First-principles data

[r2SCAN+rVV10] Ga2Al4Sb3As3 [C2]: density ρ = 4.53 g/cm3, formation energy ΔEcp relative to the most competing phases = 36 meV atom⁻¹, energy of cohesion = 3.59 eV/atom
[r2SCAN meta-GGA] CaMg2N2 [P-3m1]: density ρ = 2.97 g/cm3, formation energy ΔEcp relative to the most competing phases = -47 meV atom⁻¹, energy of cohesion = 4.01 eV/atom